With RPBE, we obtain for an ordered alloy with Al substituting for 1 of 8 In atoms in indium phosphide (F-43m, #216) (charge-neutral In7AlP8 cell with F-43m symmetry, sheared on the (111) plane in the [11-2] direction, remaining stresses relaxed to zero) a true shear stress (at 21% shear strain) of 3.68 GPa, a true shear stress (at 24.5% shear strain) of 4.00 GPa, a true shear stress (at 28% shear strain) of 4.25 GPa, a true shear stress (at 31.5% shear strain) of 4.43 GPa, a true shear stress (at 35% shear strain) of 4.55 GPa and a true shear stress (at 38.5% shear strain) of 4.56 GPa.